| Compound | Case | Theory | Remark | Ionisation energy I (mean of top and bottom faces) [eV] | χ (mean of both faces) [eV] | Calculated bandgap energy (counting any surface states) [eV] |
|---|---|---|---|---|---|---|
| unsupported 2-cation-layer HfO2 (001) slab cleaved from the tetragonal P42/nmc phase | indices based on a 3.6 × 3.6 × 5.2 Å unit cell, bare surfaces, symmetry preserved | HSE06 on r²SCAN+rVV10 geometries | not checked against measurements; keeps its phase only while its symmetry is held; the k-mesh can miss a band edge | 8.44 | 2.79 | 5.6 |